DFT results

Task: estimate the HSE06 result for Cs3CuF6 [P-1] (at 6 GPa).
Answer: lowest optical phonon at the zone centre (negative if imaginary) 47.80 cm⁻¹

Task: estimate the SevenNet-0 (machine-learned potential) result for FePtNi10 [C2/m] ([010] axis strained by -2.4%, remaining dimensions unchanged).
Answer: energy relative to the unstrained cell 5.682 meV/atom and uniaxial stress, positive in tension -6.829 GPa

Task: estimate the optB88-vdW result for ordered Cs0.5Rb0.5LiZnS2 [C2].
Answer: hole mass (harmonic mean over directions) 0.689 m_e

Q: What does HSE06 give for ZrAs [P63mc] (remark: doubtful: it includes the strain energy of another functional's geometry)?
A: The formation energy is -0.48 eV/atom.

Q: What does r²SCAN give for Sr2HgO3 [R-3m]?
A: The volume is 19.1 Å³/atom.

Task: estimate the PBEsol result for Mg3ZnS2Te2 [R3m].
Answer: electron effective mass 0.20 m_e

Q: What does MACE-MPA-0 (machine-learned potential) give for Pd2PtSn [P4/mmm]?
A: The elastic constant C44 is 68.17 GPa, the Poisson's ratio (Hill average) is 0.347, the longitudinal speed of sound in a polycrystal is 4.263 km/s, the transverse speed of sound in a polycrystal is 2.064 km/s and the elastic Debye temperature is 270.3 K.

Task: estimate the MS0 result for HfZr2Ru3 [P4/mmm].
Answer: volume 17.0 Å³/atom